Calculated properties

DFT-HSE06 gives interstitial F next to interstitial H in diamond-cubic Ge (Fd-3m) (at the measured lattice, charge 0, C3v symmetry) (remark: the structure may be metastable in r2SCAN) a shortest H–Ge bond length at the defect (64-site supercell, single k-point) of 1.550 Å and a d(F–Ge) at the defect (64-atom host supercell, 1 k-point) of 1.882 Å. RPBE at r²SCAN's lattice gives a vacancy of Si next to interstitial H in zinc-blende SiGe (F-43m) (an ordered alloy, charge +1, C3v symmetry) (remark: the cell may be too small) a d(H–Ge) at the defect (64-atom host supercell, 1 k-point) of 1.551 Å.